According to ωB97M-V/SMD//B3LYP-D4, the first transition state in the aqueous cleavage of the Ga-N bond of GaCl2(H2O)-NH2 (a cluster model of GaN) by HCl (3 further explicit waters, etchant at 1 mol/L, its parts already together, a path on which the metal first binds the new group; at this point: Ga-Cl forms) has a Ga-N Wiberg bond order (bond to the leaving group) of 0.45 and a WBI of the forming Ga–Cl bond of 0.24.